Calculated properties

| compound | system | theory | remark | ΔETS relative to the clean surface (gas-phase reference for both) [eV] |
|---|---|---|---|---|
| formation of CHOH* and O* from HCOOH* on the Ir(111) slab with EtCp preadsorbed at a surface density of 1.9 nm⁻² | lateral cell area: 1.61 nm² | rev-vdW-DF2 | this method missed its lab check on clean surfaces' barriers; it binds differently on the clean surface; the clean surface's cell may differ in width | 0.02 |
| CH3CH2I* → C2H5* + I* step on ruthenium(0001) carrying 3.1 preadsorbed N,N'-dimethylacetamidinate (Me-amd) ligands per nm² | 1.59 nm² cell, Me-amd: N,N'-dimethylacetamidinate | rev-vdW-DF2 | this method missed its lab check on clean surfaces' barriers; the clean surface's cell may differ in width | 1.02 |